compound; method; remark; electronic contribution to the reaction energy [eV]; reaction free energy at 200 °C with each gas at 1 bar [eV]; reaction free energy at 300 °C with each gas at 1 bar [eV]; reaction free energy at 400 °C with each gas at 1 bar [eV]
the reaction Mo((CH3)3CN)2Cl2(g) + 1/5 H2O(g) → Mo(s) + 2 CH3C(CH3)NH(g) + 3/5 CH3CCH(g) + 1/5 CO(g) + 2 HCl(g); rev-vdW-DF2; this method missed its lab check, putting depositions too far uphill; 4.37; 1.28; 0.71; 0.14